{"compound": "antimony arsenide", "space_group": "Pmna", "system": "start: HSE06", "method": "G₀W₀@HSE06 with spin-orbit coupling", "energy margin of the topological classification (G0W0) [eV]": 0.87, "E_inv (G0W0, negative for inverted bands) [eV]": -0.87, "lasting inversion energy from one-shot GW [eV]": -0.87}
{"compound": "Mg3Sn", "space_group": "Pm-3m", "system": "start: HSE06", "method": "G₀W₀@HSE06 with spin-orbit coupling", "energy margin of the topological classification (G0W0) [eV]": 0.04, "E_inv (G0W0, negative for inverted bands) [eV]": -0.04, "lasting inversion energy from one-shot GW [eV]": 0.00}
{"compound": "AuTe2Cl", "space_group": "Cmcm", "system": "start: HSE06", "method": "G₀W₀@HSE06 with spin-orbit coupling", "energy margin of the topological classification (G0W0) [eV]": 0.15, "E_inv (G0W0, negative for inverted bands) [eV]": -0.15, "lasting inversion energy from one-shot GW [eV]": -0.15}
{"compound": "AgInSn2As4", "space_group": "I-4", "system": "start: HSE06", "method": "G₀W₀@HSE06 with spin-orbit coupling", "energy margin of the topological classification (G0W0) [eV]": 0.02, "E_inv (G0W0, negative for inverted bands) [eV]": 0.02}
{"compound": "Li2SrIn2Ge2", "space_group": "R-3m", "system": "start: HSE06", "method": "G₀W₀@HSE06 with spin-orbit coupling", "energy margin of the topological classification (G0W0) [eV]": 0.35, "E_inv (G0W0, negative for inverted bands) [eV]": -0.35, "lasting inversion energy from one-shot GW [eV]": -0.35}
{"compound": "WSi2", "space_group": "Pnma", "system": "start: HSE06", "method": "G₀W₀@HSE06 with spin-orbit coupling", "energy margin of the topological classification (G0W0) [eV]": 0.33}
{"compound": "Sb2Po2Se", "space_group": "R-3m", "system": "start: HSE06", "method": "G₀W₀@HSE06 with spin-orbit coupling", "energy margin of the topological classification (G0W0) [eV]": 0.60, "E_inv (G0W0, negative for inverted bands) [eV]": -0.86, "lasting inversion energy from one-shot GW [eV]": -0.60}
{"compound": "MgSn2As2", "space_group": "R-3m", "system": "start: HSE06", "method": "G₀W₀@HSE06 with spin-orbit coupling", "energy margin of the topological classification (G0W0) [eV]": 0.18, "E_inv (G0W0, negative for inverted bands) [eV]": -0.18, "lasting inversion energy from one-shot GW [eV]": -0.18}
{"compound": "NaIn4GeSb3", "space_group": "P-43m", "system": "start: HSE06", "method": "G₀W₀@HSE06 with spin-orbit coupling", "energy margin of the topological classification (G0W0) [eV]": 0.10, "E_inv (G0W0, negative for inverted bands) [eV]": -0.10, "lasting inversion energy from one-shot GW [eV]": -0.10}
{"compound": "Be4Ge5Sb6Te", "space_group": "F-43m", "system": "start: HSE06", "method": "G₀W₀@HSE06 with spin-orbit coupling", "energy margin of the topological classification (G0W0) [eV]": 0.39, "E_inv (G0W0, negative for inverted bands) [eV]": 0.39}
{"compound": "gallium bismuthide", "space_group": "Pnnm", "system": "start: r²SCAN", "method": "G0W0's levels and their symmetry (from r²SCAN, with HSE06's spin-orbit coupling)", "energy margin of the topological classification (G0W0) [eV]": 0.45, "E_inv (G0W0, negative for inverted bands) [eV]": -0.45}
{"compound": "AgGa4SnSb3", "space_group": "P-43m", "system": "start: HSE06", "method": "G₀W₀@HSE06 with spin-orbit coupling", "energy margin of the topological classification (G0W0) [eV]": 0.66, "E_inv (G0W0, negative for inverted bands) [eV]": -1.20, "lasting inversion energy from one-shot GW [eV]": -0.66}
{"compound": "InSn2Sb", "space_group": "Pmmn", "system": "start: HSE06", "method": "G₀W₀@HSE06 with spin-orbit coupling", "energy margin of the topological classification (G0W0) [eV]": 0.21, "E_inv (G0W0, negative for inverted bands) [eV]": -0.21, "lasting inversion energy from one-shot GW [eV]": -0.21}
{"compound": "BaSrAu2As2", "space_group": "Pmma", "system": "start: HSE06", "method": "G₀W₀@HSE06 with spin-orbit coupling", "energy margin of the topological classification (G0W0) [eV]": 0.70, "E_inv (G0W0, negative for inverted bands) [eV]": -0.79, "lasting inversion energy from one-shot GW [eV]": -0.70}
{"compound": "InSn2As", "space_group": "R3m", "system": "start: HSE06", "method": "G₀W₀@HSE06 with spin-orbit coupling", "energy margin of the topological classification (G0W0) [eV]": 0.26, "E_inv (G0W0, negative for inverted bands) [eV]": -0.26, "lasting inversion energy from one-shot GW [eV]": -0.26}
{"compound": "HfZr2Se4", "space_group": "Pnnm", "system": "start: HSE06", "method": "G₀W₀@HSE06 with spin-orbit coupling", "energy margin of the topological classification (G0W0) [eV]": 0.36, "E_inv (G0W0, negative for inverted bands) [eV]": -0.92, "lasting inversion energy from one-shot GW [eV]": -0.36}